Computed values

A Zn atom (bonded to 4 O; 3.87 Å from the defect) at an O vacancy (charge +2; the missing O was bonded to 1 Ga and 3 Zn; nearest metals Ga at 2.0 Å, Zn at 2.1 Å, Zn at 2.6 Å, Zn at 2.7 Å and Ga at 3.2 Å) in amorphous Ga-Zn oxide (Ga:Zn = 1:5) was studied in LAK on r2SCAN geometries (remark: such values missed their lab check; a learned potential made the glass), where its quadrupole coupling C_Q of ⁶⁷Zn equals 27.2 MHz.